Computed values

Fe3SnGe in R-3m by r2SCAN -> electronic density of states at the Fermi level N(E$_F$) 0.62 per eV per atom
MgAg$_2$Ge in P4/mmm by r2SCAN -> electronic density of states at the Fermi level N(E$_F$) 0.29 per eV per atom
PrRuSi$_2$ in P2$_1$/m by r2SCAN -> electronic density of states at the Fermi level N(E$_F$) 0.39 per eV per atom
MgHfZn$_{17}$ in R3m by r2SCAN -> electronic density of states at the Fermi level N(E$_F$) 0.21 per eV per atom